Task: estimate the ωB97M-V/SMD//B3LYP-D4 result for TS1 for NH3-assisted Si–N hydrolysis of Si(NH2)3-NH2 (Si3N4 cluster model) in water (3 further explicit waters, etchant at 1 mol/L, associative path; at this point: Si-O forms and H transfer).
Answer: Si-N WBO (bond to leaving group) 0.63, intrinsic atomic orbital (IAO) charge on the Si center 1.70 e, partial charge on the leaving nitrogen from intrinsic atomic orbital analysis -1.00 e and Si-O WBO (bond being formed) 0.36

Q: What does PBEsol give for random substitution of hafnium by aluminum in cubic HfN (Fm-3m, no. 225) (12% of Hf sites, equivalent to 5.8 per 100 total lattice sites)?
A: The typical spacing from one aluminum atom to the closest other aluminum atom is 3.07 Å, the typical nearest-neighbor distance from Al to Hf is 3.11 Å, the typical nearest-neighbor distance from Al to N is 2.08 Å, the typical spacing from one hafnium atom to the closest other hafnium atom is 3.13 Å, the typical nearest-neighbor distance from Hf to N is 2.22 Å and the typical spacing from one nitrogen atom to the closest other nitrogen atom is 3.04 Å.

Task: estimate the r²SCAN + Boltzmann transport with a constant mean free path result for orthorhombic RhLa (Cmcm, no. 63) (geometry optimized at the r²SCAN level, axis convention a < c < b) (remark: not checked against measurements).
Answer: transverse ordinary magnetoresistance Δρ/ρ0 (three-axis mean, B × mean free path = 100 T·nm) 2.4 %, transverse ordinary magnetoresistance Δρ/ρ0 (three-axis mean, B × mean free path = 1000 T·nm) 72 %, longitudinal orbital MR (three-axis average, field × mean free path = 100 T nm) 1.0 % and longitudinal orbital MR (three-axis average, field × mean free path = 1000 T nm) 24 %

Q: What does r²SCAN+rVV10//rev-vdW-DF2 give for cyclo[CH(SiCl2)CHCHCHCH]* + * → cyclo[CH(SiCl)CHCHCHCH]* + Cl* on CoSi(100) (Co/Si-terminated) (remark: not checked against measurements; the slab's lower magnetic state isn't used)?
A: The ΔE_rxn (species adsorbed separately) is -0.10 eV.

Q: What does harmonic transition-state theory on RPBE//rev-vdW-DF2 give for the fragmentation of the adsorbed aluminum amidinate Al(Me-amd)(C2H5) into Al(Me-amd)* + C2H5* on NiAl(110) terminated by a layer of aluminum and nickel atoms (Me-amd: N,N'-dimethylacetamidinate)?
A: The lg(k_fwd/s⁻¹) at 200 °C is 7.2, the lg(k_fwd/s⁻¹) at 300 °C is 8.3, the lg(k_fwd/s⁻¹) at 400 °C is 9.1 and the log10 of the reverse rate constant in s⁻¹ at 300 °C, per site at unit coverages is 8.0.

Q: What does PBEsol on r²SCAN geometries give for amorphous Ta50Si20N30 with one Ta atom replaced by Ag (averaged over sites) (remark: not checked against measurements; a learned potential made the glass; some hops end in hardly any well; only 2 sites gave a value; sites were chosen for an easy hop of the host's atom)?
A: The migration energy for exchange with a neighbouring Ta vacancy is 0.58 eV and the activation energy offset from tantalum self-diffusion by vacancy hopping (migration energy difference minus vacancy binding energy) is -1.75 eV.

Task: estimate the r2SCAN result for an O atom (bonded to 3 In; 3.47 Å from the defect) at interstitial H (charge -1; as H on metal; nearest metals In at 1.9 Å, Ga at 2.0 Å, Zn at 2.6 Å, Ga at 3.1 Å and Zn at 3.4 Å) in amorphous InGaZnO4 (remark: not checked against measurements; a learned potential made the glass; usually not the lowest form at this charge; without the cell's charged background, about 0.2 eV higher per unit of positive charge; with the core hole its sign may differ).
Answer: O 1s BE shift (initial state only) vs. mean O BE of the defect-free film -0.06 eV and initial-state ΔBE(O 1s) vs. the same atom without the defect -0.19 eV

Q: What does RPBE//rev-vdW-DF2 give for the reaction CCC(CH2)CO* → CH2CCC* + CO* on Ru(10-15)?
A: The intrinsic activation energy of the surface step, from the adsorbed reactant is 0.54 eV.

Q: What does HSE06 on r²SCAN geometries give for a Ga atom (bonded to 4 O; 2.90 Å from the defect) at interstitial H (charge -1; as a hydroxyl; nearest metals Ga at 2.4 Å, Ga at 2.7 Å, In at 2.7 Å, Ga at 2.9 Å and Ga at 3.6 Å) in amorphous In-Ga oxide (In:Ga = 1:5) (remark: such values missed their lab check; a learned potential made the glass; metals trap two of the electrons, and in HSE06 such forms are almost never as stable as charge +1; includes a lasting rearrangement of the glass)?
A: The C_Q(⁷¹Ga) is 16.1 MHz.

Task: estimate the r²SCAN on r²SCAN+rVV10 geometries result for a free-standing (111) slab of polar orthorhombic (Pca21) HfO2 with 5 cation layers (1 by 2 cell, polar axis c, positive face gains 3 F⁻ and negative face has as many O swapped out for F per 90 Å² cell) (remark: not checked against measurements; includes the effect of the field from its faces' net charge).
Answer: surface excess energy per unit area, averaged over the top and bottom surfaces and referenced to the crystal and free HF and H2O at 0 K 0.709 J/m^2, total energy referenced to the monoclinic (P21/c) bulk crystal and isolated HF and H2O at T = 0 K 260.3 meV per cation and ΔE per added surface charge pair vs. the bare slab (HF consumed, H2O released, ΔE < 0 is favorable) -2.965 eV

Q: What does HSE06-D3(BJ)//r²SCAN+rVV10 give for the reaction O-H* + Ru(EtCp)2 → O-Ru(EtCp)* + EtCpH (Ru(EtCp)2 = bis(ethylcyclopentadienyl)ruthenium) at a full inhibitor layer of butanoic acid (bound by nPrCOOH + OH* → C4H7O2* + H2O; 0.7 per nm²) on SiOCH, modeled as methylated amorphous SiO2 with 2.8 Si-CH3 and 1.4 OH per nm² (1.45 nm² periodic slab model) (remark: not checked against measurements; one patch of a glass that a learned potential made; the slab may have a lower form)?
A: The ΔETS (vs. separated reactants) is 1.87 eV, the activation barrier from the adsorbed state is 2.65 eV, the transition-state destabilization by the inhibitor (positive if raised), inhibited minus uninhibited surface at their respective best sites is 0.63 eV, the reaction energy to the adsorbed products, relative to the separated reactants is 1.18 eV and the reaction energy between isolated reactants and isolated products is 2.50 eV.

Q: What does LAK on r²SCAN geometries give for an H atom (neighbours Zn at 1.76 Å (which has 4 O); nearest O at 2.31 and 2.54 Å) with the most spin in its sphere at interstitial H (charge 0; as H on metal; nearest metals Zn at 1.8 Å, Zn at 2.4 Å, Zn at 2.4 Å, Zn at 2.7 Å and Zn at 3.1 Å) in amorphous In-Ga-Zn oxide (In:Ga:Zn = 1:1:2) (remark: a learned potential made the glass; this form is never the stable one in HSE06)?
A: The l = 0 component of the spin population in the atom's PAW augmentation sphere is 0.247 electrons.